diffusion Monte Carlo on cohesion (with LDA's fixed nodes, against r2SCAN+rVV10) run on BaSrMgAs2 [Cmc21] finished: correction by diffusion Monte Carlo to the cohesive energy = -0.27 eV per atom
diffusion Monte Carlo on cohesion (with LDA's fixed nodes, against r2SCAN+rVV10) run on C5H11PN2F4 [P-1] finished: correction by diffusion Monte Carlo to the cohesive energy = -0.01 eV per atom
diffusion Monte Carlo on cohesion (with LDA's fixed nodes, against r2SCAN+rVV10) run on As2Te2S [R-3m] finished: correction by diffusion Monte Carlo to the cohesive energy = -0.22 eV per atom
diffusion Monte Carlo on cohesion (with LDA's fixed nodes, against r2SCAN+rVV10) run on Sb2Si3O9 [P63/m] finished: correction by diffusion Monte Carlo to the cohesive energy = -0.10 eV per atom
diffusion Monte Carlo on cohesion (with LDA's fixed nodes, against r2SCAN) run on Sr3AlO4F [I4/mcm] finished: correction by diffusion Monte Carlo to the cohesive energy = -0.04 eV per atom
diffusion Monte Carlo on cohesion (with LDA's fixed nodes, against r2SCAN) run on CsClO3 [R3m] finished: correction by diffusion Monte Carlo to the cohesive energy = -0.16 eV per atom
diffusion Monte Carlo on cohesion (with LDA's fixed nodes, against r2SCAN+rVV10) run on rock-salt BaS [Fm-3m] finished: correction by diffusion Monte Carlo to the cohesive energy = -0.28 eV per atom
diffusion Monte Carlo on cohesion (with LDA's fixed nodes, against r2SCAN) run on CaBeSi2As4 [I-4] finished: correction by diffusion Monte Carlo to the cohesive energy = -0.13 eV per atom
diffusion Monte Carlo on cohesion (with LDA's fixed nodes, against r2SCAN) run on beta-K2SO4-type Cs2SeO4 [Pnma] finished: correction by diffusion Monte Carlo to the cohesive energy = 0.01 eV per atom
diffusion Monte Carlo on cohesion (with LDA's fixed nodes, against r2SCAN) run on ScHBr2 [P63/mmc] finished: correction by diffusion Monte Carlo to the cohesive energy = 0.02 eV per atom
diffusion Monte Carlo on cohesion (with LDA's fixed nodes, against r2SCAN) run on RbBaI3 (rubidium barium iodide) [R-3] finished: correction by diffusion Monte Carlo to the cohesive energy = 0.11 eV per atom
diffusion Monte Carlo on cohesion (with LDA's fixed nodes, against r2SCAN+rVV10) run on NaTeF5 [Pbcm] finished: correction by diffusion Monte Carlo to the cohesive energy = -0.17 eV per atom
diffusion Monte Carlo on cohesion (with LDA's fixed nodes, against r2SCAN+rVV10) run on monoclinic As2Te3 finished: correction by diffusion Monte Carlo to the cohesive energy = -0.14 eV per atom
diffusion Monte Carlo on cohesion (with LDA's fixed nodes, against r2SCAN+rVV10) run on CaSb2F8 [C2] finished: correction by diffusion Monte Carlo to the cohesive energy = -0.11 eV per atom
diffusion Monte Carlo on cohesion (with LDA's fixed nodes, against r2SCAN) run on KSc2F7 (potassium scandium fluoride) [Cmmm] finished: correction by diffusion Monte Carlo to the cohesive energy = -0.02 eV per atom
diffusion Monte Carlo on cohesion (with LDA's fixed nodes, against r2SCAN) run on rock-salt BaTe [Fm-3m] finished: correction by diffusion Monte Carlo to the cohesive energy = 0.07 eV per atom
diffusion Monte Carlo on cohesion (with LDA's fixed nodes, against r2SCAN+rVV10) run on Li2CN2 [I4/mmm] finished: correction by diffusion Monte Carlo to the cohesive energy = -0.06 eV per atom
diffusion Monte Carlo on cohesion (with LDA's fixed nodes, against r2SCAN+rVV10) run on Sb4Se3S3 [Pmc21] finished: correction by diffusion Monte Carlo to the cohesive energy = -0.17 eV per atom
diffusion Monte Carlo on cohesion (with LDA's fixed nodes, against r2SCAN) run on BaAl2Te2Se2 [Cccm] finished: correction by diffusion Monte Carlo to the cohesive energy = 0.08 eV per atom
diffusion Monte Carlo on cohesion (with LDA's fixed nodes, against r2SCAN) run on Sr2BN2Cl [Pnma] finished: correction by diffusion Monte Carlo to the cohesive energy = -0.01 eV per atom
diffusion Monte Carlo on cohesion (with LDA's fixed nodes, against r2SCAN) run on Ba6N3Br2F [P-3m1] finished: correction by diffusion Monte Carlo to the cohesive energy = -0.03 eV per atom
diffusion Monte Carlo on cohesion (with LDA's fixed nodes, against r2SCAN+rVV10) run on ScCl3 (scandium chloride) [C2/m] finished: correction by diffusion Monte Carlo to the cohesive energy = -0.12 eV per atom
diffusion Monte Carlo on cohesion (with LDA's fixed nodes, against r2SCAN) run on BeAl2SiN4 [Pc] finished: correction by diffusion Monte Carlo to the cohesive energy = -0.05 eV per atom
diffusion Monte Carlo on cohesion (with LDA's fixed nodes, against r2SCAN) run on 4H-SiC [P63mc] finished: correction by diffusion Monte Carlo to the cohesive energy = 0.08 eV per atom